Computed values

Calculations on a surface Hf atom (bonded to 3 O and 4 F, and to I of the adsorbate; 1.9 Å below the adsorbate-free surface's top heavy atom) beside reacted HfI4 (split into HfI3 (on F) and I (on Hf)) on F-terminated m-HfO2(-111) (18.3 F nm⁻²) (0.76 nm⁻² coverage) with r²SCAN ΔSCF on r²SCAN+rVV10 geometries (remark: its lab check passed, but had no case like this; the surface is metastable, as it has a lower form; its calibration, in a metal, may not carry over; other products may be lower; less sure, as electrons probably drifted into a level that the hole pulls down; less sure for a transition metal in a compound) yield a Hf 4f7/2 core-electron binding energy (CEBE) from the adsorbate-free substrate's vacuum level on a scale anchored to one measured line of 24.18 eV.

With HSE06 ΔSCF on r²SCAN+rVV10 geometries, we obtain for a Hf atom (in Cl3H2Hf2O3; bonded to 3 O, and to 2 O of the surface) of the adsorbed product of the step Hf-O-H* + HfCl4 → Hf-O-HfCl3* + HCl (earlier: HfCl4 binds at O-H and loses Cl as HCl, then H2O replaces the grafted group's Cl with OH, releasing HCl (three times)) on (101) surface of α-cristobalite SiO2 with a single-silanol density of 4.9 nm⁻² (0.61 nm⁻² coverage) (remark: its lab check passed, but had no case like this; its calibration, in a metal, may not carry over; the product may have lower forms; less sure for a transition metal in a compound) a Hf 4f7/2 core-electron binding energy (CEBE) from the adsorbate-free substrate's vacuum level on a scale anchored to one measured line of 23.12 eV.

Calculations on a Hf atom (in Cl3Hf; bonded to 3 Cl, and to Si of the surface) of the adsorbed product of the step Si-H* + HfCl4 → Si-HfCl3* + HCl on Si-terminated (0001) surface of 4H-SiC with one hydrogen atom adsorbed on each terminal Si (1.02 nm⁻² coverage) with PBEsol ΔSCF on r²SCAN+rVV10 geometries (remark: its lab check passed, but had no case like this; its calibration, in a metal, may not carry over; the product may have lower forms; less sure for a transition metal in a compound) yield a Hf 4f7/2 core-electron binding energy (CEBE) from the adsorbate-free substrate's vacuum level on a scale anchored to one measured line of 21.95 eV.